DFT results

a-SiO2 slab with 4.1 surface OH per nm², reaction O-H* + HfCp2Cl2 → O-Hf(C5H5)Cl2* + CpH (HfCp2Cl2 = dichlorobis(cyclopentadienyl)hafnium) at a full inhibitor layer of (dimethylamino)trimethylsilane (bound by SiMe3(NMe2) + H* → SiC3H9* + C2H7N; 2.8 per nm²), 1.45 nm² cell, gas at 10 Pa
functional: transition-state theory on r²SCAN+rVV10
remark: not checked against measurements; a higher saddle may lie on the way; a spectator ligand has slipped on or left its metal; one patch of a glass that a learned potential made; the slab has a lower form; with estimated vibrations
lg(r_net / s⁻¹) per site, competing pathways excluded, T = 150 °C: -42.3
lg(r_net / s⁻¹) per site, competing pathways excluded, T = 250 °C: -34.8
lg(r_net / s⁻¹) per site, competing pathways excluded, T = 350 °C: -29.7

Ca adatom on substrate-free graphene with a V_2 (divacancy) defect
functional: rev-vdW-DF2 on r²SCAN+rVV10 geometries
remark: the same calculation in r2SCAN+rVV10 missed its lab check
adsorption energy at the most stable site, relative to the isolated atom (positive = bound): 2.86 eV
E_TS (through-sheet penetration, free atom = 0): 0.39 eV
ΔE at the most stable site, relative to an adatom on the defect-free sheet: -1.95 eV
energy relative to an adatom on the pristine sheet at the transition state for passing through: 1.31 eV

ZrO2 (P42/nmc), interstitial Fe, in the growth that favours it most, with chemical potentials relative to the elements of 0 eV for Fe
functional: r²SCAN with HSE06 band edges
remark: a lower state may be missing; an unsure finite-size correction; not checked against measurements
formation energy in the +6 charge state with the Fermi level at the valence band maximum: -11.55 eV

SiO2 film on the Si(111) substrate, interstitial H (charge +1; 5.1 Å into the amorphous SiO2 from the interface; nearest its centre are H at 0.0 Å, O at 1.0 Å and O at 2.3 Å) in a stack
functional: PBEsol on HSE06 geometries
remark: atoms' shifts narrowly missed their lab check; one small model of the interface
defect-induced O 1s BE shift in the initial-state approximation (one atom, 3.1 Å from the defect center): 1.27 eV
defect-induced O 1s BE shift in the initial-state approximation (one atom, 3.3 Å from the defect center): 1.22 eV
initial-state O 1s core-level shift (CLS) in binding energy due to the defect for a single atom at 3.4 Å from its centre (lower in value of 2 inequivalent sites there): 1.22 eV
defect-induced chemical shift of the oxygen 1s binding energy (initial state, one atom, higher-valued of 2 environments at 3.4 Å from the defect centre): 1.31 eV
defect-induced Si 2p BE shift in the initial-state approximation (one atom, 3.5 Å from the defect center): 0.87 eV
defect-induced Si 2p BE shift in the initial-state approximation (one atom, 3.6 Å from the defect center): 0.76 eV